Computed values

Within DFT (PBE), the (100) facet of Ni2B (space group I4/mcm) (t_film = 7.5 Å) is found to have an E_vac − EF of 4.4 eV.
Within PET-MAD-S 1.6 (machine-learned potential), ordered Ta0.5Nb0.5C (space group R-3m) is found to have an E_form of -0.7 eV/atom.
A Bi-on-Sn substitution in Na3Sn (space group I4/mmm) (substituted fraction x = 1/8) was studied in DFT (PBEsol), where its substitution energy equals -0.7 eV.
C54-TiSi2 was studied in DFT (r2SCAN), where its mean density of states in a window of roughly ±0.4 eV centred on EF equals 0.329 states/eV per atom.
Within DFT (PBEsol), Li4NF (space group I41/a) is found to have a lattice parameter a of 4.836 Å and a cell length c of 9.840 Å.
Within WC, the (0001) facet of Li3Ag (space group P63/mmc) (t_film = 7.0 Å) is found to have an E_vac − EF of 3.1 eV.
A neutral Cd vacancy (site 3 of 4) in ordered CdS0.25Se0.5Te0.25 (space group Pm) (pure-element reservoirs, 32-atom supercell) was studied in DFT (LDA) (remark: doubtful: it includes the strain energy of another functional's geometry), where its formation energy E_f equals 3.3 eV.
Within HSE06@PBE, the (100) facet of Al5NP4 (space group Imm2) (t_film = 3.7 Å) is found to have a CBM depth below vacuum of 3.5 eV.
Within MS2, InGa2Al3P6 (space group Cm) (remark: doubtful: it includes the strain energy of another functional's geometry) is found to have an E_form of -0.5 eV/atom.
Within PET-MAD-S 1.6 (machine-learned potential), a 2D form of TaRhS4 is found to have an E_form of -0.9 eV/atom.
Within DFT (PBEsol), GeC3Si12 (space group I-4m2) is found to have a computed band gap of 0.0 eV.
Within optB88-vdW, HfZrTiN3 (space group P3m1) is found to have a mean density of states in a window of roughly ±0.2 eV centred on EF of 0.352 states/eV per atom.
The (11-20) facet of ordered Ga0.2Al0.8As0.8Sb0.2 (space group R3m) (t_film = 6.1 Å) was studied in PET-MAD-S 1.6 (machine-learned potential), where its surface energy equals 0.8 J m⁻².
A neutral Y-on-Tl antisite in antiperovskite Y3TlC (space group Pm-3m) (40-atom cell, from the pure elements) was studied in TPSS (remark: doubtful: it includes the strain energy of another functional's geometry), where its formation energy E_f equals 3.5 eV.
RuRh5 (space group C2/m) was studied in PET-OMat-S (machine-learned potential) (remark: without LO-TO splitting), where its maximum zone-center phonon frequency (no LO-TO splitting) equals 234 cm^-1.
The (11-20) facet of ZrV2CN2 (space group P3m1) (t_film = 9.1 Å) was studied in DFT (PBEsol), where its surface energy equals 2.3 J m⁻².
HfZr2N3 (space group P-3m1) was studied in DFT (PBE) (remark: doubtful: it includes the strain energy of another functional's geometry), where its E_form equals -1.9 eV/atom.
A neutral Nb vacancy in HfNbW2C3 (space group R3m) (28-atom supercell) was studied in DFT (r2SCAN), where its mean density of states in a window of roughly ±0.4 eV centred on EF equals 0.318 states/eV per atom.
Within PBE+U, TiGe2O6 (space group C2) (remark: doubtful: it includes the strain energy of another functional's geometry) is found to have a mixing energy relative to GeO2 and TiO2 in the P3221 structure of -5.705 meV/atom.
A film, in (100) orientation, of NbMnGe4 (approximately 8 Å in thickness, {001}-oriented in the parent tetragonal frame, silicon in place of the outermost germanium) was studied in DFT (PBE), where its average distance from each atom to its closest neighbor equals 2.553 Å, its distance between the outermost atomic planes equals 6.416 Å and its distance from a substituted site to the nearest host atom in the film equals 2.499 Å.
The (010) surface of LiLa2TaO6 (space group P21/c) (8.6 Å film) was studied in HSE06@PBE, where its computed band gap equals 5.0 eV.
W12TaMo (space group P-1) was studied in PET-OMat-S (machine-learned potential), where its E_form equals 0.0 eV/atom.
Within BLYP, a neutral Al vacancy in LiAlO2 (space group P41212) (pure-element reservoirs, 32-atom supercell) (remark: doubtful: it includes the strain energy of another functional's geometry) is found to have a formation energy E_f of 12.8 eV.
Within r2SCAN+rVV10, an Al-on-Ge substitution in Li4GeS3O (space group Cmc21) (substituted fraction x = 1/4) (remark: doubtful) is found to have a net μ_spin per cell of 0.331 Bohr magnetons and a maximum local spin moment of 0.043 Bohr magnetons.
Within MACE-MPA-0 (machine-learned potential), H2YGaO4 (space group Pm) is found to have an incompressibility of 115 GPa.
Within vdW-DF-cx, a 2D form of ordered WSe0.5Te1.5 (space group Pm) (1 monolayer) (remark: doubtful: it includes the strain energy of another functional's geometry) is found to have an E_form of -0.1 eV/atom.
A Cd-on-Zn substitution (site 6 of 6) in Zn3S2Se (space group P3m1) (substituted fraction x = 1/18) was studied in HSE06@PBE, where its computed largest energy gap near the Fermi level equals 2.398 eV and its computed energy of the lowest unoccupied state relative to the highest occupied state equals 2.398 eV.
Experimentally, TiO2 (phase not stated) has an electron affinity of 3.9 eV. Within DFT (PBEsol), the (100) facet of TiO2-B (t_film = 11.8 Å) is found to have a CBM depth below vacuum of 4.8 eV.
Within DFT (LDA), the (100) facet of AlPS4 (space group I-4) (t_film = 11.1 Å) is found to have an ionization potential (IP) of 6.6 eV.
The (11-20) facet of Al2O3 (space group R-3) (t_film = 9.6 Å) was studied in HSE06@PBE, where its ionization potential (IP) equals 8.7 eV.
In experiments on bulk HfSe2 (P-3m1), the band gap is 1.13 eV. A 2D form of CdI2-type HfSe2 (4 monolayers) was studied in PBE0@PBE, where its computed band gap equals 1.8 eV.
PdNiGe2 (space group Pmc21) was studied in DFT (PBE), where its mean density of states in a window of roughly ±0.2 eV centred on EF equals 0.303 states/eV per atom.